Within r²SCAN, the (041) LiAg4Sb surface (Cmmm) is found to have an E_surf of 0.70 J/m2.
the (221) In32SiP31 surface (P-43m) was studied in r²SCAN+rVV10, where its E_surf equals 1.05 J/m2.
Within r²SCAN, the (131) Gd2Al3 surface (Fdd2) is found to have an E_surf of 1.28 J/m2.
the (101) CaSb2O6 surface (P42/mnm) was studied in r²SCAN, where its E_surf equals 1.20 J/m2.